Formula & Symmetry & Case & Theory & Remark & Result \\
\hline
MgV2O4 & I41/amd & Mn substituting for V, 1 in 8 & DFT (r2SCAN) & not the ground state & N(E) within ~0.4 eV of EF 0.285 states/eV per atom; electron spin polarization in an energy window around EF 99.74 %; net magnetic moment of the simulation cell (spin only) 18 Bohr magnetons; largest on-site spin moment 3.844 Bohr magnetons \\
orthorhombic CuSr2O3 & No. 71 & Sc-for-Cu substitution, substitution level 1/5 & SOGGA & doubtful: the average over energy may be far from the value at the Fermi level itself, and can even change the other way & N(E) within ~0.4 eV of EF 0.207 states/eV per atom \\
hexagonal NiYP & No. 194 & - & sX-LDA & - & N(E) within ~0.4 eV of EF 0.390 states/eV per atom \\
cubic TaC & - & Si-for-C substitution, substitution level 1/27 & r2SCAN+D3(BJ)-ATM & - & N(E) within ~0.4 eV of EF 0.301 states/eV per atom \\
SrCuGa2Al & I-4m2 & Cd substituting for Ga, 1 in 10 & hybrid DFT (HSE06) & - & N(E) within ~0.4 eV of EF 0.300 states/eV per atom \\
orthorhombic Ru2ScCP & No. 63 & - & DFT (r2SCAN) & - & N(E) within ~0.4 eV of EF 0.381 states/eV per atom \\
2H-TaS2 & No. 194 & Ge-for-S substitution, substitution level 1/16 & HISS+SOC & - & N(E) within ~0.4 eV of EF 0.382 states/eV per atom \\
orthorhombic AuAg2Pd5 & No. 65 & - & rVV10 & - & N(E) within ~0.4 eV of EF 0.912 states/eV per atom \\